First-principles data

With r2SCAN+SOC, we obtain for La₃Pd₃Ge (010) (Imm2) (film thickness 6.5 Å) (remark: doubtful: it includes the strain energy of another functional's geometry) a specific surface energy of 1.10 J/m². With r2SCAN+D3(BJ)-ATM, we obtain for ScCuOS (100) (P4/nmm) (film thickness 14.4 Å) (remark: doubtful: the cells may differ in a second way, such as a distortion that only some of them made, so their differences needn't come from the stated change) a specific surface energy of 1.02 J/m².